r2SCAN+rVV10 run on FeSb2Se4 in C2/m, #12 finished: stiffness matrix element C46 = 1.7 GPa
r2SCAN run on orthorhombic Sr2Si finished: B/G = 1.64, compressional wave velocity = 4.06 km/s, v_t = 2.35 km/s, average acoustic velocity = 2.61 km/s, T_Debye = 242 K, glass limit of κ_lat = 0.47 W/(m·K)
r2SCAN run on ZnCuSeS in R3m, #160 finished: unscreened intraband plasma energy = 3.66 eV, lowest principal unscreened plasma frequency = 3.27 eV, first (lowest) plasmon energy = 1.95 eV, transparency bandwidth above the plasmon resonance = 2.05 eV, opaque-surface solar absorptance α_sol = 52 %, daylight transmission at 10 nm thickness = 90 %
r2SCAN+U run on V4Co3CaO12 in P1, #1 finished: electron effective mass m* = 7.20 m_0
r2SCAN run on AlPtTm in Pnma, #62 finished: ε″ (interband, 0.5 eV) = 38, ε″ (interband, 0.75 eV) = 43, ε″ (interband, 1 eV) = 42, ε″ (interband, 1.25 eV) = 35, ε″ (interband, 1.5 eV) = 23, ε″ (interband, 2 eV) = 15
r2SCAN run on PtMo5V6 in Immm, #71 finished: density of states at the Fermi energy = 0.49 per eV per atom
r2SCAN+rVV10 run on ZrFeRbSe3 in P21/m, #11 finished: cell volume per atom = 26.0 Å³ per atom
r2SCAN+U shifted to the HSE06 gap run on Na2LiMnCO7P in P21/m, #11 finished: RI at 589 nm (along b) = 1.54, refractive index at 589 nm for light polarized at 9° to a = 1.60, refractive index at 589 nm nearly normal to the ab plane = 1.62